* α-CoNaO<sub>2</sub>, (0001) plane strained biaxially by -1%: GGA-PBEsol (remark: doubtful) mean in-plane stress, positive in tension -3.863 GPa
* α-SnS, (001) plane strained biaxially by +3%: SCAN+rVV10 mean in-plane stress, positive in tension 1.101 GPa
* Sc<sub>2</sub>Sr<sub>3</sub>O<sub>6</sub> [I4/mmm, no. 139], (001) plane strained biaxially by +2.4%: GGA-PBEsol mean in-plane stress, positive in tension 5.271 GPa
* Ba2Te2SeS [P1], -2.4% biaxial strain in the (001) plane: MS0 mean in-plane stress, positive in tension -1.613 GPa
* VFeF6 [R-3], -1% biaxial strain in the (0001) plane: r²SCAN (remark: doubtful) mean in-plane stress, positive in tension -0.332 GPa
* ZrTe [P4/nmm, no. 129], (001) plane strained biaxially by -2.4%: optB88-vdW mean in-plane stress, positive in tension -4.890 GPa
* Al<sub>5</sub>Mn [P-62m, no. 189], (0001) plane strained biaxially by +1.5%: vdW-DF3-opt1 mean in-plane stress, positive in tension 3.678 GPa
* Mn3FeAl4 [P4/mmm], +1.5% biaxial strain in the (110) plane: GGA-PBEsol (remark: doubtful) mean in-plane stress, positive in tension 4.092 GPa
* KHI<sub>2</sub> [I4/mcm, no. 140], (001) plane strained biaxially by -1.5%: vdW-DF3-opt1 mean in-plane stress, positive in tension -0.544 GPa
* Ag<sub>3</sub>CuNa<sub>2</sub>Cl<sub>6</sub> [C2, no. 5], -3.6% (100) biaxial strain, out-of-plane dimension fixed: r²SCAN mean in-plane stress, positive in tension -0.252 GPa
* BN [Fmm2, no. 42], (010) plane strained biaxially by -2%: r²SCAN+rVV10 mean in-plane stress, positive in tension -24.94 GPa
* GaIn<sub>2</sub>Te<sub>3</sub> [P-3m1, no. 164], (0001) plane strained biaxially by +1%: r²SCAN mean in-plane stress, positive in tension 0.570 GPa